crystal & space group & system & theory & VBM-referenced binding energy (BE) [eV] & chemical shift of the core level [eV] & initial-state contribution to the core-level shift [eV] & screening correction to the initial-state core-level shift [eV] \\
\hline
O$_6$Pb$_2$TiZr & R3m, rhombohedral & titanium 2p core state, reference: titanium, in space group 194 & DFT-r2SCAN & 455.55 & 1.75 & 0.08 & 1.67 \\